| Formula | Case | Theory | Remark | VBM depth below vacuum [eV] |
|---|---|---|---|---|
| ordered In0.5Ga0.5Se | ultrathin sheet | DFT (LDA) | doubtful | 6.23 |
| MoSSe | ultrathin sheet | DFT-PBE | doubtful | 6.01 |